Computed values

the gas-phase reaction Mo(MeCp)(CO)2(NO) + C6H5OH → Mo(OC6H5)(CO)2(NO) + MeCpH, second reactant: a molecular model of a phenolic hydroxyl; surface modeled: an oxidised carbon mask, or a resist; MeCpH: 1-methylcyclopentadiene by ωB97M-V//ωB97X-D3(BJ) (remark: not checked against measurements; the saddle lies below the separated products) => activation enthalpy at 298 K (from separated reactants, singlet path) 120.9 kJ/mol
gas-phase ion-pair formation e⁻ + Si(iPr)Cl2 → SiCl2⁻ + iPr⁺ + e⁻ by r2SCAN-D4//ωB97X-D3(BJ) (remark: not checked against measurements) => thermochemical threshold energy at 0 K 7.87 eV
β-Si3N4(0001) with NH2 and NH coverages of 6.0 and 6.0 nm⁻², band of the scissor of NH2 bonded to Si (5 modes per cell) at the reacting site before the step N-H* + Hf(NEtMe)4 → N-Hf(NEtMe)3* + HNEtMe, in-plane cell area of 1.5 nm² by rev-vdW-DF2 (remark: not checked against measurements) => infrared intensity (per cell, field normal to the surface) 140 km/mol
pair of neutral Fe and As atoms in vacuum, lowest-energy electronic solution found, head-on encounter, energy as ECM by scalar-relativistic ωB97M-V (remark: not checked against measurements) => distance of closest approach (at 1 eV) 1.762 Å, distance of closest approach (at 3 eV) 1.654 Å, distance of closest approach (at 10 eV) 1.466 Å, distance of closest approach (at 30 eV) 1.254 Å, distance of closest approach (at 100 eV) 1.002 Å, distance of closest approach (at 300 eV) 0.781 Å
gaseous PbF4, name: lead tetrafluoride by ωB97M-V without VV10//ωB97X-D3(BJ) (remark: not checked against measurements) => mean static electronic polarizability 6.01 Å³
amorphous Si2N2O with surface coverages of 1.7 nm⁻² for NH2, 3.4 nm⁻² for OH and 3.4 nm⁻² for NH, reaction N-H* + PH2(tBu) → N-PH2* + isobutane (PH2(tBu) = (tert-butyl)phosphine), A = 1.18 nm² per cell by r2SCAN+rVV10 (remark: its edge-sharing tetrahedra may be unusually reactive; one patch of a glass that a learned potential made; the slab has a lower form) => length of the new P-N bond in the product 1.71 Å
gaseous CrO2 by PBE0-D3(BJ) => Cr-O distance (centre to ligand) 1.585 Å, intrinsic atomic orbital charge on the central Cr 1.38 e, Bader charge on the central Cr 1.75 e
O_i defect in amorphous In-Zn oxide, cation ratio In:Zn = 2:1, peroxo species when q = 0, r(O–In) = 2.17, 2.18 Å and, for the partner atom, r(O′–In) = 2.14, 2.26 Å by DD-PBE0 (remark: a learned potential made the glass; not checked against measurements, and a related check on crystals missed; a single hole may be bound too weakly; one site in one model) => transition level below conduction band (0/-1) 0.49 eV, transition level below conduction band (-1/-2) 1.27 eV, transition level above valence band (0/-1) 2.14 eV, transition level above valence band (-1/-2) 1.36 eV
silicon-doped wurtzite GaN (6.25% of the cation sites) with 2.08% compensating cation vacancies, stress-free, single Ga44Si3N48 special quasirandom structure, collective polarization reversal through the hexagonal-BN-like intermediate by r2SCAN (remark: the same calculation in r2SCAN+rVV10 missed its lab check; real films switch at far lower fields) => intrinsic coercive field from the path's steepest slope (forward) 39.3 MV/cm, intrinsic coercive field from the path's steepest slope (backward) 39.0 MV/cm
uncovered (110) face of tungsten, O atom (in CO; bonded to C, and to W of the surface) of reacted tricarbonyl(1,3-cyclohexadiene)ruthenium (split into C8H8O2Ru (on W) and CO (on W)), adsorbate coverage of 0.88 per nm² by PBEsol ΔSCF on r2SCAN+rVV10 geometries (remark: not checked against measurements; other products may be lower) => core-level O 1s binding-energy shift (relative to O bonded to C in gaseous Ru(chd)(CO)3, after adding the adsorbate-free surface's work function) -3.11 eV
the reaction Al(CH3CH(CH2)CH3)2(Cp)* → Al(CH3CH(CH2)CH3)2* + (Cp)* on Al-terminated θ-CuAl2(001) by harmonic transition-state theory on RPBE//rev-vdW-DF2 (remark: an earlier saddle may be higher; no saddle was found on the path) => log10 of the backward rate constant in s⁻¹ (300 °C, per site at unit coverages) 6.0, log10 of the reaction probability per collision from the gas (300 °C) -10.7
Ni(CH2CHCH2)* → Ni(CH2CCH2)* + H* step on the Ni-terminated δ-Ni2Si(100) slab (axes b < a < c) by rev-vdW-DF2 (remark: this method puts whole depositions too far uphill) => reaction energy (each species adsorbed separately) 0.65 eV
bcc Mo(110) / L12 Al3Li(111) junction, stacking listed from the bottom, 12:3 coincidence supercell, up to 2.5% strain, close-packed rows aligned by r2SCAN + Landauer transport (remark: this method missed its lab check on sharp joins of pure metals; an idealized interface) => specific resistance 1.40 fΩ m², mean electron reflection probability (incident from the lower Mo) 63.6 %, mean electron reflection probability (incident from the upper Al3Li) 53.9 %, Landauer conductance per area 0.4189 ×10¹⁵ S/m²
the reaction Ni(tmeda)Cl* + AlH3Cl* → NiH(tmeda)Cl* + AlH2Cl* on Al/Ni-terminated NiAl(110), tmeda: tetramethylethylenediamine by harmonic transition-state theory on r2SCAN+rVV10//rev-vdW-DF2 (remark: the same calculation in rev-vdW-DF2 missed its lab check on barriers; the path may rise further; only an estimate, as no saddle converged; further bonds break past the saddle) => log10 of the forward rate constant in s⁻¹ (200 °C, per site at unit coverages) -12.3, log10 of the forward rate constant in s⁻¹ (300 °C, per site at unit coverages) -7.8, log10 of the forward rate constant in s⁻¹ (400 °C, per site at unit coverages) -4.6, log10 of the backward rate constant in s⁻¹ (300 °C, per site at unit coverages) -9.9
Mo (space group Im-3m), stretched along [211], otherwise unconstrained by r2SCAN => distance between the Mo-Mo neighbours that the load stretches most (at 12.5% tensile strain) 3.059 Å, distance between the Mo-Mo neighbours that the load stretches most (at 15% tensile strain) 3.121 Å, distance between the Mo-Mo neighbours that the load stretches most (at 17.5% tensile strain) 3.179 Å, distance between the Mo-Mo neighbours that the load stretches most (at 20% tensile strain) 3.229 Å, distance between the Mo-Mo neighbours that the load stretches most (at 21.2% tensile strain) 3.251 Å, distance between the Mo-Mo neighbours that the load stretches most (at 22.5% tensile strain) 3.262 Å
monoclinic HfO2 (space group P21/c), V_Hf, spin magnetic moments of 0 and 1 μB in charge states 0 and -1, respectively by r2SCAN (remark: a lower electronic state was found; the carrier changes its orbital on the way; one vibration describes it poorly; from an extrapolated curve; such barriers missed their lab check, and real ones can be far lower) => classical capture barrier from the configuration-coordinate curves (electron capture at charge 0) 0.01 eV
amorphous In-Ga oxide (In:Ga = 1:2), Ga atom (bonded to 4 O at 1.85 to 1.86 Å), defect-free, quenched sample 1 by r2SCAN (remark: such values missed their lab check; a learned potential made the glass; the sign means little, as η is near 1) => quadrupole coupling C_Q of ⁷¹Ga -13.6 MHz, field-gradient asymmetry η 0.94
unsupported 3-cation-layer (111) slab cleaved from ferroelectric o-ZrO2 (Pca21), polar axis [001], positive face: F⁻ added, negative face: O → F, 1 each per 46 Å² by HSE06 on r2SCAN+rVV10 geometries (remark: not checked against measurements; the k-mesh can miss a band edge) => electron affinity (from the bulk band edge, polarization's positive face) 2.83 eV, electron affinity (from the bulk band edge, polarization's negative face) 2.46 eV
a-InGaZnO (In:Ga:Zn = 1:2:1), O atom (neighbours Zn at 1.93 Å (which has 4 O), In at 2.04 Å (5 O), In at 2.20 Å (6 O)), defect-free, melt-quenched sample 1 by HSE06 ΔSCF on r2SCAN geometries (remark: not checked against measurements; a learned potential made the glass) => core-level O 1s binding-energy shift (relative to its element's mean in the defect-free film) -0.53 eV
dissociation of adsorbed RhCl(PF3) into adsorbed Rh(PF3) and Cl on Rh(111) by harmonic transition-state theory on optB88-vdW//rev-vdW-DF2 (remark: the same calculation in rev-vdW-DF2 missed its lab check on barriers) => log10 of the forward rate constant in s⁻¹ (200 °C) 8.6, log10 of the forward rate constant in s⁻¹ (300 °C) 9.3, log10 of the forward rate constant in s⁻¹ (400 °C) 9.8, log10 of the backward rate constant in s⁻¹ (300 °C, per site at unit coverages) 11.6
aqueous conversion of [In(CH3N5)(OH)2(H2O)3]⁺ (distorted octahedral, singlet, ligand bound by 1 ring N, protonated at ring N) to [In(CH2N5)(OH)(H2O)4]⁺ (octahedral, singlet, ligand bound by 1 ring N), balanced by liquid water; ligand, in any protonation state: 5-aminotetrazolate by LC-ωPBE-D3(BJ)/SMD//B3LYP-D4 with no outer waters (remark: not checked against measurements) => standard Gibbs energy change at 25 °C 6.6 kJ/mol
a shorted capacitor of polar (Pca21) ZrO2 (001) between W-ended WN(0001) electrodes, 8 cation planes thick, NiAs-type WN strained to fit the film, abrupt single-domain model, polarization counted from cubic fluorite, at the interface that the polarization points away from by r2SCAN+rVV10 (remark: not checked against measurements; the electrode is strained by up to 6.8%; the film reconstructed here) => areal density of contacts from the film's O to the electrode's W 15.0 per nm², shortest length of contacts from the film's O to the electrode's W 2.10 Å, mean length of contacts from the film's O to the electrode's W 2.14 Å, areal density of contacts from the film's Zr to the electrode's W 30.0 per nm², shortest length of contacts from the film's Zr to the electrode's W 3.16 Å, mean length of contacts from the film's Zr to the electrode's W 3.51 Å
pair of neutral P and Pd atoms in vacuum, lowest-energy electronic solution found, vs. two non-interacting atoms by scalar-relativistic r2SCAN (remark: not checked against measurements) => interaction energy (1.2 Å apart) 35.66 eV, interaction energy (1.3 Å apart) 21.08 eV, interaction energy (1.4 Å apart) 11.93 eV, interaction energy (1.5 Å apart) 6.103 eV, interaction energy (1.6 Å apart) 2.384 eV, interaction energy (1.8 Å apart) -1.359 eV
Sc substituting for Al at the 180° domain wall on (21-30) in wurtzite AlN, IDB* with kinks every 2½ cells, wall stepping by motion of these kinks, -2% biaxial strain perpendicular to the polar axis, charge state 0, one defect per 81 Å² of wall area by r2SCAN on r2SCAN+rVV10 geometries (remark: not checked against measurements) => barrier for the wall to step through the defect (easier direction) 1.081 eV, barrier for the wall to step through the defect (harder direction) 1.096 eV, highest overall climb for the wall to pass the defect (easier direction) 1.361 eV, highest overall climb for the wall to pass the defect (harder direction) 1.380 eV, barrier for the same area of wall without the defect 1.248 eV
solid Ru(C11H16)(acac)2 (C11H16 has SMILES CC1=CCC2CC1CC=C2C), molecular crystal, SG C2/c, 4 f.u./primitive cell by rev-vdW-DF2 => density 1.521 g/cm³, lattice constant along the unique axis 10.133 Å
H-terminated Si0.5Ge0.5(100)-(2×1) surface with one H per dimer atom, etch step (*Ge)2(*SiH)GeH + H2O(g) → (*Ge)2(*SiH)Ge(OH) + H2(g) (H2O replacing H), surface area of 1.22 nm² per cell by rev-vdW-DF2//r2SCAN+rVV10 (remark: r2SCAN+rVV10 missed its lab check on barriers; one random arrangement of the alloy) => activation barrier (from the adsorbed state) 1.45 eV, transition-state energy (relative to the separated reactants) 1.23 eV, reverse barrier (from the adsorbed products) 1.33 eV, overall barrier (largest rise from any state to a later one, desorption included) 1.45 eV
Si-N bond breaking by aqueous N(CH3)4⁺/OH⁻ etchant in the Si nitride model cluster Si(OH)3-NHSiH3, associative mechanism, 3 additional explicit waters, preformed etchant complex at 1 mol/L by LC-ωPBE-D3(BJ)/SMD//B3LYP-D4 (remark: this method missed its lab check; ωB97M-V's Si-N barriers are far below those from measured etch rates) => Gibbs energy barrier at 25 °C (largest rise from the reactants or any minimum reached first) 58.3 kJ/mol, log10 of the Eyring rate per bond in s⁻¹ (25 °C, 1 mol/L of preassociated etchant) 2.6
amorphous In-Ga-O with In:Ga = 3:1, O atom (bonded to 3 In and 1 Ga; 3.08 Å from the defect) at an O vacancy (charge 0; the missing O was bonded to 1 In and 2 Ga; nearest metals Ga at 1.5 Å, In at 1.9 Å, Ga at 2.4 Å, Ga at 2.7 Å and Ga at 3.5 Å) by r2SCAN (remark: not checked against measurements; a learned potential made the glass; with the core hole its sign may differ) => initial-state O 1s binding-energy shift (relative to its element's mean in the defect-free film) 0.14 eV, initial-state O 1s binding-energy shift (relative to the same atom without the defect) -0.09 eV
dissociation of adsorbed CH2C(O)CHC(C)O into adsorbed CH2C(O)CHCC and O on Co(0001) by rev-vdW-DF2 (remark: this method missed its lab check) => activation barrier from the adsorbed reactant 0.99 eV
α-Al2O3 (space group R-3c), N_i, charge 0, spin 1/2, about C1 symmetry, nucleus: Al with 5 O at 1.83 to 2.08 Å and 1 N at 1.92 Å, 1.92 Å from the atom with the most spin by DD-PBE0 on HSE06 geometries (remark: the isotropic part lacks core polarization) => isotropic ²⁷Al hyperfine coupling a -18.2 MHz, axial ²⁷Al hyperfine coupling b (A∥ = a + 2b) 0.65 MHz
YSi (space group Cmcm), Y vacancy by PBEsol (remark: the same calculation in r2SCAN missed its lab check on diffusion in compounds) => migration barrier (along a) 2.16 eV, activation energy of diffusion, formation plus migration (along a, stoichiometric crystal at 300 °C) 4.42 eV, migration barrier (along c) 2.16 eV, activation energy of diffusion, formation plus migration (along c, stoichiometric crystal at 300 °C) 4.42 eV
α-PdCl2(110) surface, top Pd atom (originally bonded to 4 Cl) carrying 1 PMe3, surface area of 1.55 nm² per cell by r2SCAN+rVV10 => Bader charge of the Pd atom 0.47 e, total Bader charge of the ligands 0.62 e, outward displacement of the Pd atom 1.05 Å, length of the Pd atom's shortest bond to the surface 2.33 Å, number of the Pd atom's remaining bonds to the surface 3